Calculated properties

Ni7Pd3(100) (space group No. 12) was studied in r²SCAN, where its E_surf equals 2.02 J/m^2.

BiCo2O6(10-11) (space group No. 162) was studied in r²SCAN, where its E_surf equals 0.88 J/m^2.

Within r²SCAN, B3CoV(101) (space group No. 63) (treated as non-magnetic) is found to have an E_surf of 2.65 J/m^2.

Within r²SCAN, A15-type GeV3(321) is found to have an E_surf of 2.38 J/m^2.

Within r²SCAN, Li2S(10-10) (space group No. 194) is found to have an E_surf of 0.25 J/m^2.

Within r2SCAN+rVV10, Cd4S5Zn(11-20) (space group No. 160) is found to have an E_surf of 0.54 J/m^2.

As4Sr3(010) (space group No. 43) was studied in r²SCAN, where its E_surf equals 0.55 J/m^2.

The (110) surface of phase Egg (AlHO4Si) was studied in r2SCAN+rVV10 (remark: perhaps lowered by a distortion), where its E_surf equals 1.45 J/m^2.

Within r²SCAN, the (100) surface of Li3Cu13 (space group Amm2) is found to have an E_surf of 1.31 J/m^2.

Within r²SCAN, WC-type MoP(10-10) is found to have an E_surf of 2.29 J/m^2.

Within r²SCAN, HO2Tl(001) (space group No. 31) (remark: may be polar) is found to have an E_surf of 0.71 J/m^2.

Ba4FeNbO8(102) (space group No. 14) was studied in r²SCAN, where its E_surf equals 0.67 J/m^2.

Within r²SCAN, the (131) surface of Hf2Zn3 (space group Cmcm) is found to have an E_surf of 1.67 J/m^2.

Within r2SCAN+rVV10, InSe2Tl(0001) (space group No. 166) (remark: may be polar) is found to have an E_surf of 0.62 J/m^2.

Nb3O(20-25) (space group No. 167) was studied in r²SCAN, where its E_surf equals 2.09 J/m^2.

The (10-10) surface of LuSc(BO3)2 (space group R-3) was studied in r²SCAN, where its E_surf equals 1.21 J/m^2.